First-principles data

- H-covered Si(001)-2×1, with its top two layers of Ge, reaction H* + H* → H2(g) (recombinative desorption) at the two atoms of one dimer (Ge-H and Ge-H), 2.36 nm² cell: r2SCAN+rVV10 (remark: other bonds change too; the surface rearranged as it relaxed) R(H-H) in the transition-state geometry, new bond 1.06 Å, TS bond length of the shorter of the two Ge–H bonds that are cleaved 1.72 Å, TS bond length of the longer of the two Ge–H bonds that are cleaved 2.00 Å, lower bound on the imaginary frequency of the transition state 1208 cm^-1
- otherwise H-covered Si(001)-2×1, reaction AsH2* + H* → AsH* + H2(g) (elimination from an adsorbed fragment; the group's H leaves with the other site's H, and its As atom bonds to that site) at the two atoms of one dimer (Si-AsH2 and Si-H), 2.36 nm² cell: r2SCAN+rVV10 (remark: a structure isn't fully relaxed) R(H-H) in the transition-state geometry, new bond 0.75 Å, d(As–Si) at the TS (bond formed) 4.09 Å, TS bond length of the As–H bond that is cleaved 3.26 Å, TS bond length of the Si–H bond that is cleaved 2.59 Å, lower bound on the imaginary frequency of the transition state 184 cm^-1